{"compound": "rhombohedral Sc4Au3In (11-20)", "space_group": "R-3m, no. 166", "system": "12.0 Å thick", "method": "PBEsol", "WF [eV]": 3.82}
{"compound": "HfTi2Ga2", "space_group": "P4/mbm", "system": "(100) surface, 14.4 Å film", "method": "PBEsol", "WF [eV]": 4.01}